Calculated properties

r2SCAN meta-GGA run on CsLi3Cd2Te4 (space group I-4m2) finished: energy of formation = -1.0 eV per atom
DFT (PBE) run on tetragonal Mn2As (space group No. 129) finished: energy of formation = -0.2 eV per atom
r2SCAN+rVV10 run on RaPbCl6 (space group No. 148) finished: energy of formation = -1.7 eV per atom
r2SCAN+U run on Cr2(BO3)F3 (space group P2/c) finished: energy of formation = -2.8 eV per atom
r2SCAN meta-GGA run on AgTaF6 (space group P42/mcm) finished: energy of formation = -3.0 eV per atom
DFT (PBE) run on PbS (space group No. 194) finished: energy of formation = -0.5 eV per atom [lab value: PbS (Fm-3m): formation enthalpy -100.4 kJ/mol (298 K)]
PBE0 run on BaPb2F6 (space group No. 143) finished: energy of formation = -2.9 eV per atom
r2SCAN meta-GGA run on Na3MgSbO5 (space group No. 12) finished: energy of formation = -2.1 eV per atom
r2SCAN meta-GGA run on FeBe5 (space group No. 216), spin-unpolarized finished: energy of formation = 0.0 eV per atom
r2SCAN meta-GGA run on Y3Pt6Al5 (space group No. 71) finished: energy of formation = -1.1 eV per atom
r2SCAN+rVV10 run on AcCuCl4 (space group No. 88) finished: energy of formation = -2.1 eV per atom
DFT (PBE) run on W4Ir4B (space group No. 12) finished: energy of formation = -0.2 eV per atom